First-principles data

Within r²SCAN, an O atom (bonded to 3 Ga; 3.93 Å from the defect) at an O vacancy (charge 0; the missing O was bonded to 2 Ga and 1 Zn; nearest metals Ga at 1.4 Å, Ga at 1.7 Å, Zn at 2.1 Å, Ga at 3.5 Å and Ga at 3.8 Å) in amorphous oxide of Ga and Zn in the atomic ratio 2:1 (remark: not checked against measurements; a learned potential made the glass; with the core hole its sign may differ) is found to have an initial-state O 1s binding-energy shift (relative to its element's mean in the defect-free film) of 0.32 eV and an initial-state O 1s binding-energy shift (relative to the same atom without the defect) of -0.06 eV.

An O atom (bonded to 1 Ga and 2 Zn; 3.34 Å from the defect) (the higher in shift of 2 such) at an O vacancy (charge 0; the missing O was bonded to 1 Ga and 3 Zn; nearest metals Zn at 1.5 Å, Zn at 1.6 Å, Zn at 1.9 Å, Ga at 1.9 Å and Zn at 3.7 Å) in amorphous oxide of Ga and Zn in the atomic ratio 1:1 was studied in r²SCAN (remark: not checked against measurements; a learned potential made the glass; with the core hole its sign may differ), where its initial-state O 1s binding-energy shift (relative to its element's mean in the defect-free film) equals -0.09 eV and its initial-state O 1s binding-energy shift (relative to the same atom without the defect) equals -0.03 eV.

Within r²SCAN, an O atom (bonded to 2 Ga and 1 Zn; 3.56 Å from the defect) at an O vacancy (charge +2; the missing O was bonded to 1 Ga and 3 Zn; nearest metals Ga at 2.0 Å, Zn at 2.1 Å, Zn at 2.7 Å, Zn at 2.8 Å and Ga at 3.4 Å) in amorphous multicomponent oxide with In, Ga and Zn cations in a mole ratio of 1:3:6 (remark: not checked against measurements; a learned potential made the glass; without the cell's charged background, about 0.2 eV higher per unit of positive charge; with the core hole its sign may differ) is found to have an initial-state O 1s binding-energy shift (relative to its element's mean in the defect-free film) of -0.09 eV and an initial-state O 1s binding-energy shift (relative to the same atom without the defect) of -0.08 eV.

Within r²SCAN, an O atom (bonded to 2 In and 2 Zn; 2.93 Å from the defect) at an O vacancy holding one H (charge +1; as H on metal; the missing O was bonded to 4 In; nearest metals In at 2.1 Å, In at 2.2 Å, In at 2.4 Å, In at 2.8 Å and Zn at 3.7 Å) in amorphous oxide of In and Zn in the atomic ratio 2:1 (remark: not checked against measurements; a learned potential made the glass; the structure isn't a minimum in HSE06; without the cell's charged background, about 0.2 eV higher per unit of positive charge; with the core hole its sign may differ) is found to have an initial-state O 1s binding-energy shift (relative to its element's mean in the defect-free film) of 0.09 eV and an initial-state O 1s binding-energy shift (relative to the same atom without the defect) of 0.30 eV.

Within r²SCAN, an O atom (bonded to 3 Ga; 2.65 Å from the defect) at interstitial H (charge -1; as H on metal; nearest metals Ga at 1.6 Å, Ga at 2.1 Å, In at 2.9 Å, Ga at 3.0 Å and Ga at 3.0 Å) in amorphous oxide of In and Ga in the atomic ratio 1:5 (remark: not checked against measurements; a learned potential made the glass; usually not the lowest form at this charge; without the cell's charged background, about 0.2 eV higher per unit of positive charge; with the core hole its sign may differ) is found to have an initial-state O 1s binding-energy shift (relative to its element's mean in the defect-free film) of -0.40 eV and an initial-state O 1s binding-energy shift (relative to the same atom without the defect) of -0.34 eV.

Within r²SCAN, an O atom (bonded to 2 In and 2 Zn; 3.97 Å from the defect) at interstitial H (charge -1; as a hydroxyl; nearest metals Zn at 2.5 Å, Zn at 2.7 Å, Zn at 2.8 Å, Zn at 2.8 Å and Ga at 3.0 Å) in amorphous multicomponent oxide with In, Ga and Zn cations in a mole ratio of 1:1:4 (remark: not checked against measurements; a learned potential made the glass; metals trap two of the electrons, and in HSE06 such forms are almost never as stable as charge +1; without the cell's charged background, about 0.2 eV higher per unit of positive charge; with the core hole its sign may differ) is found to have an initial-state O 1s binding-energy shift (relative to its element's mean in the defect-free film) of 0.57 eV and an initial-state O 1s binding-energy shift (relative to the same atom without the defect) of -0.23 eV.

Within r²SCAN, an O atom (bonded to 3 In and 2 Zn; 3.19 Å from the defect) at an O vacancy (charge +2; the missing O was bonded to 2 In and 1 Zn; nearest metals In at 2.1 Å, Zn at 2.2 Å, In at 2.3 Å, Zn at 2.6 Å and Zn at 3.2 Å) in amorphous oxide of In and Zn in the atomic ratio 1:2 (remark: not checked against measurements; a learned potential made the glass; without the cell's charged background, about 0.2 eV higher per unit of positive charge; with the core hole its sign may differ) is found to have an initial-state O 1s binding-energy shift (relative to its element's mean in the defect-free film) of 0.52 eV and an initial-state O 1s binding-energy shift (relative to the same atom without the defect) of 0.37 eV.

An O atom (bonded to 2 In and 2 Ga; 2.85 Å from the defect) at an O vacancy (charge 0; the missing O was bonded to 1 In and 2 Ga; nearest metals Ga at 1.6 Å, Ga at 1.6 Å, In at 2.3 Å, Ga at 3.5 Å and Ga at 3.8 Å) in amorphous multicomponent oxide with In, Ga and Zn cations in a mole ratio of 2:3:1 was studied in r²SCAN (remark: not checked against measurements; a learned potential made the glass; with the core hole its sign may differ), where its initial-state O 1s binding-energy shift (relative to its element's mean in the defect-free film) equals -0.13 eV and its initial-state O 1s binding-energy shift (relative to the same atom without the defect) equals 0.01 eV.